Calculated properties

## Ag8P (I4/mmm, no. 139)
r2SCAN results
bare Drude plasma energy: 4.88 eV
smallest principal Drude plasma energy ħω_p: 4.76 eV
plasmonic quality factor −ε_1/ε_2 at 633 nm: 1.0
solar absorptance of an opaque sample: 29 %
daylight transmittance of a 10 nm film: 33 %
width of the hyperbolic frequency range: 0.00 eV

## ordered Hf0.5Ti0.5Ru (P4/mmm, no. 123)
r2SCAN results
bare Drude plasma energy: 4.42 eV
lowest plasmon energy ħω_pl: 10.68 eV
solar absorptance of an opaque sample: 45 %
daylight transmittance of a 10 nm film: 13 %
width of the hyperbolic frequency range: 0.00 eV
avg. Im ε_inter for λ from 800 to 2500 nm: 21

## Hf4Ge2CN (P-3m1, no. 164)
r2SCAN results
bare Drude plasma energy: 5.46 eV
smallest principal Drude plasma energy ħω_p: 4.01 eV
lowest plasmon energy ħω_pl: 19.53 eV
plasmonic quality factor −ε_1/ε_2 at 633 nm: 0.05
solar absorptance of an opaque sample: 41 %
daylight transmittance of a 10 nm film: 27 %

## Ni9AlSi2 (P4/mmm, no. 123)
r2SCAN results
bare Drude plasma energy: 2.31 eV
smallest principal Drude plasma energy ħω_p: 2.14 eV
lowest plasmon energy ħω_pl: 19.78 eV
plasmonic quality factor −ε_1/ε_2 at 633 nm: 0.45
solar absorptance of an opaque sample: 33 %
daylight transmittance of a 10 nm film: 17 %

## YMg2Ga4 (C2/c)
r2SCAN results
bare Drude plasma energy: 3.97 eV
smallest principal Drude plasma energy ħω_p: 2.79 eV
lowest plasmon energy ħω_pl: 13.57 eV
solar absorptance of an opaque sample: 40 %
daylight transmittance of a 10 nm film: 18 %
width of the hyperbolic frequency range: 0.00 eV

## Sc5IrGa4 (P4/mmm, no. 123)
r2SCAN results
bare Drude plasma energy: 3.26 eV
smallest principal Drude plasma energy ħω_p: 2.54 eV
lowest plasmon energy ħω_pl: 14.34 eV
plasmonic quality factor −ε_1/ε_2 at 633 nm: 0.04
solar absorptance of an opaque sample: 42 %
daylight transmittance of a 10 nm film: 20 %

## TiTaGe2As2 (P4mm, no. 99)
r2SCAN results
bare Drude plasma energy: 3.52 eV
smallest principal Drude plasma energy ħω_p: 1.87 eV
lowest plasmon energy ħω_pl: 19.48 eV
solar absorptance of an opaque sample: 51 %
daylight transmittance of a 10 nm film: 20 %
width of the hyperbolic frequency range: 0.00 eV

## Pd6PtGe (Cmmm, no. 65)
r2SCAN results
bare Drude plasma energy: 3.98 eV
smallest principal Drude plasma energy ħω_p: 3.72 eV
plasmonic quality factor −ε_1/ε_2 at 633 nm: 0.41
solar absorptance of an opaque sample: 33 %
daylight transmittance of a 10 nm film: 23 %
width of the hyperbolic frequency range: 0.00 eV

## Mg3Ag4Al2 (C2/m, no. 12)
r2SCAN results
bare Drude plasma energy: 6.53 eV
smallest principal Drude plasma energy ħω_p: 6.18 eV
lowest plasmon energy ħω_pl: 10.65 eV
plasmonic quality factor −ε_1/ε_2 at 633 nm: 0.66
solar absorptance of an opaque sample: 23 %
daylight transmittance of a 10 nm film: 17 %

## CaIr2Ga9 (P6/mmm)
r2SCAN results
bare Drude plasma energy: 3.14 eV
smallest principal Drude plasma energy ħω_p: 2.98 eV
lowest plasmon energy ħω_pl: 14.80 eV
interband transition threshold: 0.31 eV
solar absorptance of an opaque sample: 45 %
daylight transmittance of a 10 nm film: 12 %

## Ca2La2Ir (P4/mmm)
r2SCAN results
bare Drude plasma energy: 2.78 eV
smallest principal Drude plasma energy ħω_p: 2.56 eV
lowest plasmon energy ħω_pl: 10.42 eV
plasmonic quality factor −ε_1/ε_2 at 633 nm: 0.18
solar absorptance of an opaque sample: 43 %
daylight transmittance of a 10 nm film: 34 %

## NiTeSe2 (R-3m)
r2SCAN results
bare Drude plasma energy: 4.01 eV
smallest principal Drude plasma energy ħω_p: 2.11 eV
lowest plasmon energy ħω_pl: 19.53 eV
plasmonic quality factor −ε_1/ε_2 at 633 nm: 0.36
solar absorptance of an opaque sample: 35 %
daylight transmittance of a 10 nm film: 31 %

## Ba3Pd6Sb2As (P-3m1, no. 164)
r2SCAN+rVV10 results
bare Drude plasma energy: 2.26 eV
smallest principal Drude plasma energy ħω_p: 1.73 eV
lowest plasmon energy ħω_pl: 10.28 eV
solar absorptance of an opaque sample: 57 %
daylight transmittance of a 10 nm film: 40 %
width of the hyperbolic frequency range: 0.00 eV

## BaCu2Ga5 (Immm, no. 71)
r2SCAN results
bare Drude plasma energy: 5.07 eV
smallest principal Drude plasma energy ħω_p: 4.38 eV
lowest plasmon energy ħω_pl: 12.51 eV
plasmonic quality factor −ε_1/ε_2 at 633 nm: 0.31
solar absorptance of an opaque sample: 33 %
daylight transmittance of a 10 nm film: 16 %

## Sc6GeC2S3 (C2/m)
r2SCAN results
bare Drude plasma energy: 2.11 eV
smallest principal Drude plasma energy ħω_p: 1.87 eV
lowest plasmon energy ħω_pl: 18.62 eV
solar absorptance of an opaque sample: 62 %
daylight transmittance of a 10 nm film: 38 %
width of the hyperbolic frequency range: 0.00 eV

## C36 MgNi2 (P63/mmc)
r2SCAN results
bare Drude plasma energy: 3.48 eV
smallest principal Drude plasma energy ħω_p: 2.29 eV
lowest plasmon energy ħω_pl: 11.37 eV
plasmonic quality factor −ε_1/ε_2 at 633 nm: 0.60
solar absorptance of an opaque sample: 33 %
daylight transmittance of a 10 nm film: 27 %

## La2Ni4Sn3Sb (P-4m2)
r2SCAN results
bare Drude plasma energy: 4.00 eV
smallest principal Drude plasma energy ħω_p: 3.10 eV
lowest plasmon energy ħω_pl: 13.97 eV
plasmonic quality factor −ε_1/ε_2 at 633 nm: 0.05
solar absorptance of an opaque sample: 46 %
daylight transmittance of a 10 nm film: 36 %

## LiSrMgAu2 (I-4m2, no. 119)
r2SCAN results
bare Drude plasma energy: 4.99 eV
smallest principal Drude plasma energy ħω_p: 4.51 eV
lowest plasmon energy ħω_pl: 7.61 eV
plasmonic quality factor −ε_1/ε_2 at 633 nm: 0.87
solar absorptance of an opaque sample: 28 %
daylight transmittance of a 10 nm film: 41 %

## ThHg2Cd (Fm-3m, no. 225)
r2SCAN results
bare Drude plasma energy: 4.85 eV
lowest plasmon energy ħω_pl: 9.12 eV
plasmonic quality factor −ε_1/ε_2 at 633 nm: 0.36
solar absorptance of an opaque sample: 32 %
daylight transmittance of a 10 nm film: 29 %
avg. Im ε_inter for λ from 800 to 2500 nm: 43

## La2Cu4ZnAl3 (P-4m2, no. 115)
r2SCAN results
bare Drude plasma energy: 4.32 eV
smallest principal Drude plasma energy ħω_p: 3.67 eV
lowest plasmon energy ħω_pl: 12.87 eV
plasmonic quality factor −ε_1/ε_2 at 633 nm: 0.61
solar absorptance of an opaque sample: 35 %
daylight transmittance of a 10 nm film: 34 %

## Sr2AgGa3Ge4 (P-4m2, no. 115)
r2SCAN results
bare Drude plasma energy: 4.93 eV
smallest principal Drude plasma energy ħω_p: 1.54 eV
lowest plasmon energy ħω_pl: 13.27 eV
solar absorptance of an opaque sample: 40 %
daylight transmittance of a 10 nm film: 20 %
width of the hyperbolic frequency range: 0.42 eV

## AuZn12Ga6 (R-3, no. 148)
r2SCAN results
bare Drude plasma energy: 4.52 eV
smallest principal Drude plasma energy ħω_p: 4.38 eV
lowest plasmon energy ħω_pl: 12.66 eV
plasmonic quality factor −ε_1/ε_2 at 633 nm: 0.75
solar absorptance of an opaque sample: 21 %
daylight transmittance of a 10 nm film: 12 %

## SrPdGaGe2 (I-4m2)
r2SCAN results
bare Drude plasma energy: 4.24 eV
smallest principal Drude plasma energy ħω_p: 3.60 eV
lowest plasmon energy ħω_pl: 14.05 eV
solar absorptance of an opaque sample: 44 %
daylight transmittance of a 10 nm film: 23 %
width of the hyperbolic frequency range: 0.00 eV

## BaRu2Si2 (I4/mmm)
r2SCAN results
bare Drude plasma energy: 3.05 eV
smallest principal Drude plasma energy ħω_p: 2.57 eV
lowest plasmon energy ħω_pl: 12.66 eV
solar absorptance of an opaque sample: 57 %
daylight transmittance of a 10 nm film: 37 %
width of the hyperbolic frequency range: 0.00 eV